Within LAK on r²SCAN geometries, an O atom (bonded to 1 In and 2 Ga; 3.15 Å from the defect) at interstitial H (charge +1; as a hydroxyl; nearest metals Ga at 2.4 Å, Zn at 2.4 Å, In at 3.1 Å, Ga at 3.3 Å and Ga at 3.3 Å) in amorphous InGaZnO4 of low density (5.24 g/cm³) (remark: such values missed their lab check; a learned potential made the glass) is found to have an oxygen-17 quadrupolar coupling C_Q of 5.02 MHz.